DFT results

According to r2SCAN+rVV10, (cyclopentadienyl)trimethoxohafnium adsorbed on a full inhibitor layer of aniline (bound by aniline + OH* → C6H6N* + H2O; 4.2 per nm²), less one molecule per cell, on amorphous HfO2 with 6.7×10¹⁴ OH/cm² (in-plane cell area 1.19 nm²) (remark: it binds more strongly between the inhibitors; one patch of a glass that a learned potential made) has a shortest distance from the molecule's Hf to an inhibitor's H of 3.03 Å, a height of the precursor's Hf above the undisturbed layer's top heavy atom of 0.0 Å and a net Bader charge of the adsorbed molecule of -0.01 e.